rev-vdW-DF2 gives the decomposition of surface-bound CH$_{3}$NCH$_{2}$ to surface-bound CH$_{3}$NCH and hydrogen adatom on Mo(321) (remark: this method missed its lab check) an activation barrier from the adsorbed reactant of 0.46 eV and an energy of the transition state relative to the gas-phase reactant of -2.19 eV.
RPBE//rev-vdW-DF2 predicts that the reaction SiHCl* → SiCl* + H* on Ru(0001) has an activation barrier from the adsorbed reactant of 0.02 eV.
r²SCAN+rVV10//rev-vdW-DF2 predicts that the reaction CCHC* → CHC* + C* on Ir(211) (remark: the same calculation in rev-vdW-DF2 missed its lab check) has an activation barrier from the adsorbed reactant of 1.31 eV.
r²SCAN+rVV10//rev-vdW-DF2 predicts that the reaction NH2* → NH* + H* on Al/Sc-terminated Al3Sc(111) (remark: the same calculation in rev-vdW-DF2 missed its lab check) has an activation barrier from the adsorbed reactant of 1.01 eV.
r²SCAN+rVV10//rev-vdW-DF2 predicts that the reaction Rh(MeCp)* → Rh(cyclo[C(CH2)CHCHCHCH])* + H* on Rh(111) (remark: the same calculation in rev-vdW-DF2 missed its lab check; the slab's lower magnetic state isn't used) has an activation barrier from the adsorbed reactant of 0.81 eV.
rev-vdW-DF2 gives dissociation of adsorbed CH$_{3}$CHCH into CH$_{2}$CHCH* and H* on Al-terminated θ-CuAl$_{2}$(001) (remark: this method missed its lab check) an activation barrier from the adsorbed reactant of 1.22 eV.
r²SCAN+rVV10//rev-vdW-DF2 gives Cl loss from MoO$_{2}$Cl$_{2}$* to give MoO$_{2}$Cl* and Cl* on the Si-terminated (112) facet of tetragonal-phase MoSi$_{2}$ already carrying 7.3 O adatoms per nm² (1.24 nm² cell) (remark: the same calculation in rev-vdW-DF2 missed its lab check on clean surfaces' barriers; the surface itself rearranges; an adsorbed state may be short-lived; it may split as it lands; the layer has a lower arrangement that the search missed; may include a further rebuilding of the surface) an activation barrier from the adsorbed reactant of 0.22 eV.
rev-vdW-DF2 gives the elementary step CH$_{3}$CCH$_{3}$* → CH$_{3}$CCH$_{2}$* + H* at the Ni/Si-terminated (111) surface of NiSi (remark: this method missed its lab check) an activation barrier from the adsorbed reactant of 0.94 eV.
r²SCAN+rVV10//rev-vdW-DF2 predicts that cleavage of chlorine from surface-bound SiCl$_{3}$OCH(CH$_{3}$)$_{2}$, with SiCl$_{2}$OCH(CH$_{3}$)$_{2}$ and Cl both staying adsorbed, on C54-TiSi$_{2}$(111) terminated by silicon (remark: the same calculation in rev-vdW-DF2 missed its lab check) has an activation barrier from the adsorbed reactant of 0.83 eV and an energy of the transition state relative to the gas-phase reactant of 0.24 eV.
rev-vdW-DF2 predicts that the reaction CHOH* → CH* + OH* on Si-terminated NbSi2(10-12) (remark: this method missed its lab check; the surface itself rearranges) has an activation barrier from the adsorbed reactant of 0.57 eV.
RPBE//rev-vdW-DF2 predicts that CH$_{2}$CC* → CHCC* + H* on the Al-terminated RuAl(100) surface has an activation barrier from the adsorbed reactant of 1.41 eV.
optB88-vdW//rev-vdW-DF2 predicts that the reaction Ti(NH3)Cp2* → Ti(NH3)(Cp)* + (Cp)* on N/Ti-terminated TiN(100) (remark: the same calculation in rev-vdW-DF2 missed its lab check; DFT didn't follow the whole path) has an activation barrier from the adsorbed reactant of 0.38 eV.